Computed values

formula, symmetry, system, functional, remark, result
amorphous In-Ga oxide (In:Ga = 3:1), -, "O atom (neighbours Ga at 1.86 Å (which has 3 O), In at 2.13 Å (5 O), In at 2.21 Å (5 O); 1.88 Å from the defect) at an O vacancy holding one H (charge -1; as H on metal; the missing O was bonded to 3 In and 1 Ga; nearest metals Ga at 1.3 Å, In at 1.7 Å, In at 2.6 Å, In at 2.6 Å and In at 3.7 Å)", DFT (r2SCAN), "such values missed their lab check; a learned potential made the glass; metals trap two of the electrons, and in HSE06 such forms are almost never as stable as charge +1; the sign means little, as η is near 1", quadrupole coupling C_Q of ¹⁷O 4.01 MHz; field-gradient asymmetry η 0.94
amorphous Al2O3 with 7.2 OH per nm², -, "reaction Mo(MeCp)(CO)2(NO) → Mo(MeCp)(CO)(NO)* + CO (Mo(MeCp)(CO)2(NO) = dicarbonyl(methylcyclopentadienyl)(nitrosyl)molybdenum) at a full inhibitor layer of (dimethylamino)trimethylsilane (bound by SiMe3(NMe2) + H* → SiC3H9* + C2H7N; 2.7 per nm²), 1.11 nm² cell", optB88-vdW//r2SCAN+rVV10, not checked against measurements; an unconfirmed saddle; one patch of a glass that a learned potential made; the slab has a lower form, "transition-state energy (relative to the separated reactants) 1.73 eV; activation barrier (from the adsorbed state) 2.67 eV; shift of the transition-state energy by the inhibitor (inhibited less uninhibited surface, each at its best site) 1.69 eV"
otherwise bare Si(001)-(2×1) strained +3.0% in plane, -, "reaction BH2* → BH* + H* (decomposition of an adsorbed fragment; the group's H moves to a surface Si atom that is three or more bonds from its site, and its B atom bonds to a surface Si atom that is two bonds from its site) at the two atoms of one dimer (Si-BH2 and Si-H), 2.51 nm² cell", rev-vdW-DF2//r2SCAN+rVV10, r2SCAN+rVV10 missed its lab check on barriers; a bare dimer is flat rather than buckled in some state; a spin crossing wasn't calculated; its electronic state is in doubt; on this stretched face a flat dimer may be lower; the surface rearranged as it relaxed, reverse barrier 2.36 eV
Ir(211) with adsorbed SiHOC(CH3)(CHC(CH3)(O)), -, -, RPBE//rev-vdW-DF2, the same calculation in rev-vdW-DF2 missed its lab check, "formation energy (against CH4(g), H2O(g), SiH4(g) and H2(g)) 3.67 eV"
β-silicon nitride, P6_3/m, "O-Si pair (ON–SiN), charge -2, C1 symmetry, atom: the defect's O, with 2 Si as neighbours", DFT (r2SCAN), -, bond angle Si-O-Si 132 degrees
clean amorphous HfO2, -, "(dimethylamino)trimethylsilane adsorbed, 1.19 nm² cell", HSE06-D3(BJ)//r2SCAN+rVV10, not checked against measurements; one patch of a glass that a learned potential made, molecular adsorption energy (negative if bound) -1.94 eV
bare Cu(111), -, "reaction HfCl4 → HfCl3* + Cl* at a full inhibitor layer of benzotriazole (bound by benzotriazole → C6H4N3* + ½ H2; 4.7 per nm²), less one molecule per cell,, 1.48 nm² cell, gas at 10 Pa", transition-state theory on rev-vdW-DF2//r2SCAN+rVV10, "not checked against measurements; the inhibitors move aside, over an unknown barrier; the product can fall back, so it assumes a further step that takes 1 s; with estimated vibrations", "log10 of the net rate per site in s⁻¹, ignoring competing reactions (150 °C) -13.0; log10 of the net rate per site in s⁻¹, ignoring competing reactions (250 °C) -12.8; log10 of the net rate per site in s⁻¹, ignoring competing reactions (350 °C) -12.6"
Pd, Fm-3m, "solute Cd on the (111) surface, unreconstructed, with the B step (close-packed, with a triangular microfacet), on the vicinal (332) surface with terraces 12.7 Å wide, one Cd per 8.2 Å of step, with Cd in place of a top-layer Pd atom in the terrace's middle", DFT (PBEsol), -, height above the unrelaxed terrace 0.25 Å; shortest Cd-Pd distance 2.75 Å
wurtzite AlN with Zn on 16.7% of the cation sites and Zr on 16.7% of the cation sites, -, "(0001) film at +3% biaxial strain, one quasi-random Al32Zn8Zr8N48 cell", DFT (LDA), the same calculation in r2SCAN+rVV10 missed its lab check, optical permittivity perpendicular to c 5.73; optical permittivity along c 5.99
"Pca2₁ HfO2 with 12.5% Yb on cation sites, compensated by vacancies on 3.12% of O sites", -, "stress-free, one quasi-random Hf28Yb4O62 cell, uniform polarization reversal with oxygen crossing the cation planes, through Pbcm", r2SCAN+rVV10, 4f levels left out, volume per cation site (at the transition state) 33.19 Å³; calculated band gap (at the transition state) 3.81 eV
aqueous [Au(C2H5NO2)(OH)(H2O)2]²⁺, -, "square planar, singlet, ligand bound by 1 amine N, protonated at carboxyl O; ligand, in any protonation state: glycinate", ωB97M-V/SMD//B3LYP-D4 with no outer waters, -, HOMO energy -11.359 eV; LUMO energy (may be a diffuse state) -1.749 eV; continuum solvation energy -978.9 kJ/mol; dipole moment (about the center of mass) 10.82 D
the reaction MoO2Cl2(g) + 3 SiH4(g) → MoSi2(s) + SiCl2(g) + 4 H2(g) + 2 H2O(g), -, -, RPBE//rev-vdW-DF2, "this method missed its lab check, putting depositions too far uphill", electronic reaction energy -0.74 eV; reaction free energy with each gas at 1 bar (200 °C) -2.19 eV; reaction free energy with each gas at 1 bar (300 °C) -2.52 eV; reaction free energy with each gas at 1 bar (400 °C) -2.86 eV